Calculated properties

formula	functional	result
Fm$\bar{3}$m CaSe(100) on top of I4/m Ba$_{2}$CaWO$_{6}$(001)	r2SCAN+rVV10 with HSE06 band edges	valence offset (film less substrate) 2.28 eV; conduction offset (film less substrate) 0.883 eV
I4/mmm SnF$_{4}$(001) on Pm$\bar{3}$m SrTiO$_{3}$(100)	r2SCAN+rVV10	work of separation 0.630 J/m²; shortest distance across 2.50 Å